Calculated properties

DFT-HSE06 gives an N atom (bonded to 4 Ga at 1.86 to 1.99 Å; 3.1 Å from the defect's centre; 1.4 Å into the GaN from the interface at the Ga face (0001) of GaN) at an N vacancy (charge +3; 3.9 Å into the GaN from the interface at the Ga face (0001) of GaN) in a stack of SiO2/GaN (polar faces) (remark: one small model of the interface; an unsure alignment) an IAO atomic charge of nitrogen in the electronic ground state of -0.85 e.

optB88-vdW//rev-vdW-DF2 predicts that the reaction CH3CH2OH* → CH3CH2O* + H* on Rh(111) precovered with 1.9 (EtCp) per nm² (1.57 nm² cell) (remark: the same calculation in rev-vdW-DF2 missed its lab check on clean surfaces' barriers; it binds differently on the clean surface; the clean surface's cell may differ in width) has an ETS(covered) − ETS(clean), both relative to the gas phase of -0.06 eV.

DFT-r2SCAN gives an O atom (neighbours Ga at 1.83 Å (which has 4 O), Zn at 1.92 Å (4 O), Zn at 2.03 Å (4 O), Zn at 2.14 Å (3 O); 2.46 Å from the defect) at an O vacancy (charge 0; the missing O was bonded to 1 Ga and 2 Zn; nearest metals Zn at 1.6 Å, Zn at 1.6 Å, Ga at 2.4 Å, Zn at 2.7 Å and Zn at 2.8 Å) in amorphous Ga-Zn oxide (Ga:Zn = 1:5) (remark: such values missed their lab check; a learned potential made the glass) a nuclear quadrupole coupling constant C_Q of ¹⁷O of -3.02 MHz and an asymmetry parameter η of the electric field gradient tensor of 0.24.

DFT-PBEsol gives the band of the symmetric C-F stretch of CF bonded to C and two F (mixed with the skeletal bend at C bonded to C and two O; C-C stretch of C bonded to C and two O; one mode per cell) at the reacting site after the step OH* + CF3COOH → O2CCF3* + H2O on HfO2(-111) (monoclinic, hydroxylated, terminal OH 2.3/nm², bridging OH 2.3/nm²) (1.3 nm² cell) (remark: the product may have lower forms) an avg. bond length (stretching bonds) of 1.345 Å.

optB88-vdW//rev-vdW-DF2 predicts that dissociation of adsorbed cyclo[CCCH2CH2CH(O)CCH2CH] into cyclo[CCCH2CH2CH(O)CCHCH]* and H* on Ir(100) (remark: the same calculation in rev-vdW-DF2 missed its lab check) has a reaction barrier measured from the adsorbed reactant of 0.67 eV.

PBE0-D4//rev-vdW-DF2 gives solid Fe(C13H19)2 (C13H19 has SMILES C=C(C)[CH-]C1=CCC2CC1C2(C)C) (molecular crystal, space group P21, 2 formula units per primitive cell) (remark: the same calculation in rev-vdW-DF2 missed its lab check on differences between like compounds) a sublimation energy at 0 K without ZPE of 107.2 kJ/mol, a ΔH_sub(298 K) estimated as ΔE_static − 2RT of 102.2 kJ/mol and a dispersion component (D4) of the static energy of sublimation of 130.6 kJ/mol.

DFT-r2SCAN predicts that Au on Zr's site in monoclinic ZrO2 (space group P21/c) (charge -3) has a q_Bader(Zr) for one atom 3.8 Å from the defect center of 2.66 e, a q_Bader(O) for one atom 3.9 Å from the defect center of -1.37 e and a q_Bader(Zr) for one atom 4.0 Å from the defect center of 2.66 e.

r2SCAN-D4/SMD//B3LYP-D4 gives the aqueous cleavage of the Ga-N bond of GaF2(H2O)-NHGa(OH)2(H2O) (a cluster model of GaN) by H2O2 (keeping its O-O bond) (3 further explicit waters, etchant at 1 mol/L, a path on which the metal first binds the new group) (remark: this method missed its lab check; includes the metal's uptake of water; the metal may hold too few waters; forms with a further bridge, which can be much lower, were left out) a ΔG(separated reactants → reactant complex) at 25 °C of -20.7 kJ/mol, a Gibbs energy of the first transition state relative to the separated reactants (2 Ga-O bonds form and H transfer, 25 °C) of 14.8 kJ/mol, a G(intermediate) − G(separated reactants) at 25 °C (bond intact, new non-aqua ligand on the metal) of -14.2 kJ/mol, a G(TS2) − G(separated reactants) for the Ga–N bond-breaking step at 25 °C of 54.0 kJ/mol and a ΔG of the product complex vs. separated reactants (25 °C) of -30.8 kJ/mol.

DD-RSH-CAM gives an Ir-on-B substitution (Ir(B)) in Al7BN8 (space group Cm, monoclinic) (an ordered alloy) a most positive thermodynamically stable charge state of 2 e.

DFT-r2SCAN predicts that As on the Si site near the interface of Si4O5N2 on Si(001) (1.6 Å into the amorphous Si4O5N2 from interface 2, at a site bonded to 1 N + 3 O, Fermi level at the VBM of Si, against grey As and Si) (remark: one site in one model; includes a wider rearrangement of the stack; not converged with the cell's size; not checked against measurements) has a defect formation energy in charge state +1 of 4.40 eV.

r2SCAN+rVV10 gives AlN(0001) with 75% of the surface Al atoms terminated by NH2 and 25% by NH3, after adsorption of 2.0 HF/nm² (1.00 nm² cell) (remark: the polar slab has an unscreened field) a N_broken (back bonds, per cell) of 0.

optB88-vdW//rev-vdW-DF2 predicts that Si2H6 on Si-terminated NbSi2(10-12) with 3.9 preadsorbed N(CH3)2 per nm² (1.53 nm² cell) (remark: the same calculation in rev-vdW-DF2 missed its lab check on clean surfaces; the layer rearranges into a higher form than its reference, and a lower one may exist; an adsorbed state may be short-lived; it may split as it lands) has a coverage-induced change in adsorption energy from the clean surface (positive if weaker) of 0.59 eV.

DFT-HSE06 gives Zn on Al's site next to interstitial H in alpha-Al2O3 (space group R-3c) (charge +2, spin 1, about C1 symmetry, nucleus: O with 3 Al at 1.91 to 2.00 Å, with the most spin) a principal component of A(¹⁷O) with the smallest absolute value of 31.6 MHz, an intermediate-magnitude principal value of the ¹⁷O hyperfine tensor of 34.9 MHz, a largest-magnitude principal value of the ¹⁷O hyperfine tensor of -149 MHz and a core contribution to the ¹⁷O Fermi contact term of 52.3 MHz.

r2SCAN + T-matrix and Boltzmann transport gives a Nb-on-Ga substitution (Nb(Ga)) in GaN (gallium nitride) (charge +1, 1 unpaired electron, no free-carrier scattering, 1e20 defects/cm³, averaged over directions) (remark: this method missed its lab check on dopants that give free carriers; the defect's scattering is probably a little low; leaves out scattering by the defect's spin or reorientation) a κL reduction at 300 K of 57 % and an increase in inverse thermal conductivity at 300 K of 5.5 m K/kW.

ωB97X-D3(BJ) gives the vapor-phase oxidative addition (OA) step Rh(CH2CHCH2)(CO) + SiH2Cl2 → Rh(CH2CHCH2)(SiH2Cl)Cl(CO) an entropy of activation at 298 K and 1 bar (singlet pathway, from separated reactants) of -179.6 J/(mol K) and a ΔZPE‡ (singlet, relative to separated reactants) of 0.7 kJ/mol.

G0W0@ωB97X-D3(BJ)//ωB97X-D3(BJ) gives gaseous Mo(tBu)F5 (name: (tert-butyl)pentafluoromolybdenum) (remark: not checked against measurements) an IE of occupied level 19, numbered from the top with degenerate levels merged of 35.8 eV and an IE of occupied level 20, numbered from the top with degenerate levels merged of 36.7 eV.

r2SCAN-D4/SMD//B3LYP-D4 predicts that the aqueous cleavage of the Si-N bond of Si(NHSiH3)(OH)2-NHSiH3 (a cluster model of silicon nitride) by HF2⁻ with NH4⁺ (3 further explicit waters, etchant at 1 mol/L, its parts already together, associative path) (remark: this method missed its lab check; ωB97M-V's Si-N barriers are far below those from measured etch rates) has a Δ‡G at 25 °C (greatest increase from the reactants or any preceding local minimum) of 41.0 kJ/mol and a log10 of the Eyring rate constant per bond (s⁻¹) at 25 °C and 1 M preassociated etchant of 5.6.

DFT-r2SCAN gives an O atom (bonded to 2 In, 1 Ga and 1 Zn; 3.91 Å from the defect) at interstitial H (charge -1; as H on metal; nearest metals Zn at 1.7 Å, Zn at 1.7 Å, In at 3.2 Å, In at 3.2 Å and Zn at 3.5 Å) in amorphous In-Ga-Zn oxide (In:Ga:Zn = 2:1:2) (remark: not checked against measurements; a learned potential made the glass; usually not the lowest form at this charge; without the cell's charged background, about 0.2 eV higher per unit of positive charge; with the core hole its sign may differ) an O 1s XPS binding energy shift (initial-state approximation) referenced to the mean of all O sites in the defect-free film of 0.04 eV and an O 1s binding energy shift without final-state effects, relative to the same atom in the absence of the defect of 0.02 eV.

rev-vdW-DF2 gives the elementary step AlHCl2* → AlCl2* + H* on the Al/Cu-terminated θ-CuAl2(101) surface an Al–H distance in the transition state, breaking bond of 2.58 Å, a transition-state imaginary-mode wavenumber with immobile slab atoms, sign dropped of 206 cm⁻¹, a net atomic Bader charges summed over the adsorbate in the transition state of -0.29 e and a change in forward activation energy on including zero-point energy of -0.06 eV.

optB86b-vdW on r2SCAN geometries predicts that Zr diffusion by exchange with a vacancy in TiSi2 (titanium disilicide) (space group Cmcm, orthorhombic) (on Ti's site, paired with a vacancy of Ti, axes a < c < b) (remark: not checked against measurements; an upper bound; activation energies built on it missed their lab check) has a migration energy along [001] of 5.35 eV, an upper-bound migration barrier for diffusion in the (010) plane of 6.00 eV, an upper bound on the migration barrier for three-dimensional diffusion of 7.09 eV and an E_saddle,max (solute hops) − E_min (solute–vacancy pair) of 4.06 eV.

ωB97M-V/C-PCM//B3LYP-D4 gives the aqueous cleavage of the Sc-O bond of ScCl2(H2O)-OSc(OH)2(H2O) (a cluster model of Sc2O3) by F⁻ (3 further explicit waters, etchant at 1 mol/L, a path on which the metal first binds the new group) (remark: this method missed its lab check; includes the metal's uptake of water; the metal may hold too few waters; forms with a further bridge, which can be much lower, were left out) a ΔG(separated reactants → reactant complex) at 25 °C of -137.3 kJ/mol, a Gibbs energy of activation Δ‡G for TS1 measured from the isolated reactants (formation of the Sc-F bond, 25 °C) of -96.9 kJ/mol, a G(intermediate) − G(separated reactants) at 25 °C (bond intact, new non-aqua ligand on the metal) of -179.8 kJ/mol, a free energy of the second transition state (Sc–O bond breaking and hydrogen transfer) with respect to the isolated reactants at 25 °C of -121.2 kJ/mol and a ΔG of the product complex vs. separated reactants (25 °C) of -148.7 kJ/mol.

PBEsol ΔSCF on HSE06 geometries gives an O atom (bonded to 1 H at 0.98 Å, 1 Ga at 1.87 Å, 1 Zn at 2.22 Å and 1 In at 2.30 Å; bonded to the added H; 2.3 Å into the amorphous InGaZn4O7 from the interface) at a Zn vacancy with added H (charge +2; spin moment 1 μB; 2.5 Å into the amorphous InGaZn4O7 from the interface) in a stack of amorphous HfO2 on an amorphous InGaZn4O7 substrate (remark: atoms' shifts narrowly missed their lab check; one small model of the interface; includes a wider rearrangement of the stack; atoms move off their sites; the passivant doesn't stay bonded at the defect) an initial-state contribution to the O 1s core-level shift relative to the mean line position inside defect-free amorphous InGaZn4O7 of 0.38 eV and a core-hole screening part of the oxygen 1s XPS peak shift from the mean position inside the defect-free amorphous InGaZn4O7 layer of 0.82 eV.

rev-vdW-DF2 gives bilayer MoSSe along the AbA BcB → AbA CaC sliding path (bottom layer S-Mo-Se, top layer Se-Mo-S, read upward) (under a vertical pressure of 2 GPa, sites lettered from the bottom, anions in capitals) (remark: the same calculation in r2SCAN+rVV10 missed its lab check; sensitive to the choice of valence shells) a shear DW width (FK model) of 2.95 nm.

RPBE//rev-vdW-DF2 gives CO on RuAl(110) with mixed Al/Ru termination (1.01 nm² cell) (remark: not checked against measurements) an E_ads per adsorbate at 1.0 nm⁻² (average, negative = bound) of -1.89 eV, an E_ads per adsorbate at 3.9 nm⁻² (average, negative = bound) of -1.91 eV, an E_ads per adsorbate at 5.9 nm⁻² (average, negative = bound) of -1.89 eV, an E_ads per adsorbate at 7.9 nm⁻² (average, negative = bound) of -1.82 eV, an E_ads per adsorbate at 8.9 nm⁻² (average, negative = bound) of -1.66 eV and an E_ads per adsorbate at 9.9 nm⁻² (average, negative = bound) of -1.52 eV.